Computed values

PBEsol+DMFT run on Fe8GaNbTa2 (No. 156) finished: largest lasting moment of a d shell in the paramagnet = 0.658 μB, largest instantaneous moment of a d shell = 1.894 μB